## BaYAgF6 (P-31c)
r2SCAN results
E_form: -3.5 eV atom⁻¹

## Y8SiTe3Se3 (R-3m)
r2SCAN+rVV10 results
E_form: -1.6 eV atom⁻¹

## Ca3Cr2H12 (P-3m1)
r2SCAN results
E_form: -0.4 eV atom⁻¹

## HfPdCuAl (P-6m2)
r2SCAN results
E_form: -0.6 eV atom⁻¹

## Mg2Rh3Sn (P-3m1)
r2SCAN results
E_form: -0.7 eV atom⁻¹

## Y3AgGa12 (P4/mmm)
r2SCAN results
E_form: -0.4 eV atom⁻¹

## Sr4Ag2Zn (R-3m)
r2SCAN results
E_form: -0.2 eV atom⁻¹

## Ca2NiTiO6 (R-3)
r2SCAN+U results
E_form: -2.6 eV atom⁻¹

## BaCu2P2Se6 (P-1)
r2SCAN+rVV10 results
E_form: -0.5 eV atom⁻¹

## C2H6PONSCl2 (P-1)
r2SCAN+rVV10 results
E_form: -0.4 eV atom⁻¹

## Sc3Ni8Ag (R3m)
r2SCAN results
E_form: -0.4 eV atom⁻¹

## MgAuBi (F-43m)
r2SCAN+rVV10 results
E_form: -0.3 eV atom⁻¹

## K5Na3I8 (R-3m)
r2SCAN+rVV10 results
E_form: -1.6 eV atom⁻¹

## Cs4RbF6 (R-3c)
r2SCAN results
E_form: -2.6 eV atom⁻¹

## Li2Tl2US4 (C2/m)
r2SCAN results
E_form: -1.3 eV atom⁻¹

## C11H11N3O (P-1)
r2SCAN+rVV10 results
E_form: -0.1 eV atom⁻¹

## YCr5Fe7 (Imm2)
r2SCAN results
E_form: 0.2 eV atom⁻¹

## Mn15CrO32 (C2/m)
r2SCAN+U results
E_form: -1.8 eV atom⁻¹

## Y3Pt3Si2 (Pnma)
r2SCAN results
E_form: -1.3 eV atom⁻¹

## Ge19P4Br4 clathrate
r2SCAN results
E_form: -0.2 eV atom⁻¹

## ScMoO4Br (C2/m)
r2SCAN results
E_form: -2.5 eV atom⁻¹

## BaCu3Zn2 (Cmcm)
r2SCAN results
E_form: -0.1 eV atom⁻¹

## Fr2Rh3S4 (Fmmm)
r2SCAN+rVV10 results
E_form: -0.8 eV atom⁻¹

## (H3O)Na3(UO2)2(SeO3)4·H2O (P-1)
r2SCAN+rVV10 results
E_form: -1.7 eV atom⁻¹

## Sc2TiCo2 (Immm)
r2SCAN results
E_form: -0.2 eV atom⁻¹

## SrMgAg4Sn2 (R-3m)
r2SCAN results
E_form: -0.2 eV atom⁻¹

## Ho5Os4Ge10 (P4/mbm)
r2SCAN results
E_form: -0.6 eV atom⁻¹

## TlFe(CO3)2 (R-3)
r2SCAN+U results
E_form: -1.5 eV atom⁻¹

## Ti4CrIr3 (P4/mmm)
r2SCAN results
E_form: -0.7 eV atom⁻¹

## FeSi (P2_1/c)
r2SCAN results
E_form: -0.2 eV atom⁻¹
experiment: FeSi (FeSi type, P213): formation enthalpy = -19.2 kcal/mol

## Bi3AmS6 (P2_1/m)
r2SCAN+rVV10 results
E_form: -0.8 eV atom⁻¹

## YSc2NpO8 (Cmmm)
r2SCAN results
E_form: -3.4 eV atom⁻¹